Crystal & Functional & Remark & 200 °C forward rate constant, log10(k/s⁻¹) & 300 °C forward rate constant, log10(k/s⁻¹) & 400 °C forward rate constant, log10(k/s⁻¹) & Base-10 logarithm of the per-site reverse rate constant in s⁻¹ at 300 °C and unit coverages & log10 of the reaction probability per gas-surface collision at 300 °C \\
\hline
elementary step Ti(C6H6)2* + * → Ti(C6H6)* + C6H6* on Si-terminated TiSi2(111) in the C54 phase & harmonic transition-state theory on optB88-vdW//rev-vdW-DF2 & the same calculation in rev-vdW-DF2 missed its lab check on barriers; the saddle is mainly another motion than the bond's breaking & 5.7 & 7.0 & 8.0 & -7.5 & -0.9 \\